PBEsol on r2SCAN geometries predicts that dissolved Y in ScAl (Pm-3m) (rich limits set by the pure elements or spontaneous vacancies, ignoring other compounds) (remark: the same calculation in r2SCAN missed its lab check; this route is in doubt) has an equilibrium activation energy for diffusion by the Sc vacancy mechanism, relative to its most stable site (Sc-rich limit) of 2.87 eV, an equilibrium activation energy for diffusion by the Al vacancy mechanism, relative to its most stable site (Sc-rich limit) of 3.55 eV, an equilibrium activation energy for diffusion by the Sc vacancy mechanism, relative to its most stable site (Al-rich limit) of 1.94 eV and an equilibrium activation energy for diffusion by the Al vacancy mechanism, relative to its most stable site (Al-rich limit) of 6.35 eV.